Calculated properties

crystal, symmetry, system, method, remark, work function φ [eV]
AgAl, #129, "(100)-oriented surface, 5.7-Å-thick slab", TASK, -, 3.77
LaLuO2, #166, "(11-20)-oriented surface, 5.1-Å-thick slab", PBEsol, -, 2.96
Pt5Sc2Zn, -, "(100)-oriented film, ~8 Å thick, indexed on the ordered crystal's axes", optB86b-vdW, -, 4.19
BaCa2Au2, Cmc21, "(110) surface, 8.3 Å film", WC, -, 2.55
Pt2RhRu5, #156, "(11-20)-oriented surface, 6.8-Å-thick slab", LDA, -, 5.03
Co5Ta4, -, "(100)-oriented film, roughly 12 Å in thickness, corresponding to a {110} face of the cubic parent", rev-vdW-DF2, -, 4.30
Zr2TaTe6, C2/m, "sheet, 2 layers", MS1, -, 4.71
C3Nb2Ta2Ti2, #12, "(001)-oriented surface, 14.5-Å-thick slab", r2SCAN, -, 4.52
Mo2RuV3, #123, "(110)-oriented surface, 4.3-Å-thick slab", r2SCAN, -, 4.52
BRh3Sn, #127, "(100)-oriented surface, 11.4-Å-thick slab", HSE06, -, 4.26
Ir5Ti, #65, "(100)-oriented surface, 7.6-Å-thick slab", HSE06, -, 5.06
AgPt3, #166, "(11-20)-oriented surface, 8.3-Å-thick slab", HSE06, -, 4.87
InSn5, Cmmm, "(010) surface, 21.6 Å film", BEEF-vdW, -, 4.31
Ti2CoAl, R3m, "(11-20) surface, 8.5 Å film", LDA, doubtful, 3.24
AgY3Zn2, #123, "(110)-oriented surface, 7.5-Å-thick slab", HSE06, -, 3.51
Ni3Te2Se4, C2/m, "(110) surface, 3.6 Å film", r2SCAN, -, 4.85